DFT results

Sc₃YN in Pm3̄m (same cell size and shape as Sc₃InN) was studied in GGA-PBE, where its electronic density of states near the Fermi level (within about 0.2 eV) equals 1.494 states/eV per atom, its direction-averaged ωp equals 4.288 eV and its direction-averaged ρλ equals 8.085 10⁻¹⁶ Ω m².
Within GGA-PBE, NiAg₂Al₅ in Pmm2 ((001)-plane biaxial strain: +2.4%, cell clamped out of plane) is found to have an electronic density of states near the Fermi level (within about 0.2 eV) of 0.349 states/eV per atom.
Zn₂Al₅ in C2/m was studied in r²SCAN, where its electronic density of states near the Fermi level (within about 0.2 eV) equals 0.347 states/eV per atom.
Sn2CdZnO4 in P4/mmm was studied in GGA-PBE, where its electronic density of states near the Fermi level (within about 0.2 eV) equals 0.189 states/eV per atom.